Calculated properties

Compound, Case, Theory, Remark, Isotropic ⁹¹Zr HFCC [MHz]
monoclinic ZrO2, "V_{O}, charge -1, spin 1/2, on the O site with 4 Zr at a mean 2.21 Å, about C1 symmetry, nucleus: Zr with 6 O at 2.10 to 2.29 Å, with the most spin", DD-PBE0 on HSE06 geometries, "hardly checked against measurements for such a metal; much of the isotropic part may be the PAW potential's error; the isotropic part is numerically unsure by about 3 MHz; the orbital term is left out, and may be large; the isotropic part lacks core polarization", 35.8